GeSi5N8 in R-3m, (0001)-plane biaxial strain: -2% by PET-OMat-S (machine-learned potential) => V/N 8.4 Å3/atom